First-principles data

[rVV10] Ga3SeS2 (P-1, triclinic) (remark: doubtful: it relaxed to a cell whose proportions differ from the given one's by over 8%): directionally averaged hole effective mass (harmonic mean) = 0.245 m₀, Voigt–Reuss–Hill shear modulus = 18.56 GPa, Young's modulus E in the Hill approximation = 46.97 GPa, max. Γ phonon freq. (computed cell) = 325.7 cm^-1, mixing energy relative to GaS and GaSe in the R-3m structure = 2.875 meV per atom, Poisson's ratio (Voigt–Reuss–Hill average) = 0.265
[r2SCAN+rVV10] HfSe2Br2 (C2/m, monoclinic) (remark: doubtful): directionally averaged hole effective mass (harmonic mean) = 1.914 m₀
[HSE12s] MgSb2 (I4122, tetragonal): directionally averaged hole effective mass (harmonic mean) = 0.227 m₀, Voigt–Reuss–Hill shear modulus = 15.47 GPa, Young's modulus E in the Hill approximation = 40.01 GPa, C11 = 39.86 GPa, C12 = 29.60 GPa, C13 = 22.61 GPa
[HISS] BeHgGeS4 (I-4) (remark: doubtful): directionally averaged hole effective mass (harmonic mean) = 0.462 m₀
[LDA] InLuC3N6 (R3, rhombohedral): directionally averaged hole effective mass (harmonic mean) = 1.468 m₀
[PBEsol] TlSrCsI6 (P312, trigonal) (remark: doubtful): directionally averaged hole effective mass (harmonic mean) = 1.879 m₀
[r2SCAN+D4] SrCs2F4 (I4/mmm, tetragonal) (remark: doubtful): directionally averaged hole effective mass (harmonic mean) = 4.556 m₀
[r²SCAN] CdMgSSe (Pm): directionally averaged hole effective mass (harmonic mean) = 0.515 m₀, max. Γ phonon freq. (computed cell) = 331.6 cm^-1
[r²SCAN] CdNa2Se2 (P3m1, trigonal): directionally averaged hole effective mass (harmonic mean) = 0.382 m₀
[PBEsol] LiK5O2Po (P4/mmm, tetragonal): directionally averaged hole effective mass (harmonic mean) = 2.042 m₀, Voigt–Reuss–Hill shear modulus = 8.09 GPa, Young's modulus E in the Hill approximation = 21.56 GPa, C11 = 40.77 GPa, C12 = 9.43 GPa
[vdW-DF3-opt1] Zn3MgS2Te2 (R3m, rhombohedral): directionally averaged hole effective mass (harmonic mean) = 0.276 m₀
[r2SCAN+rVV10] ZrAuGa (F-43m): directionally averaged hole effective mass (harmonic mean) = 0.557 m₀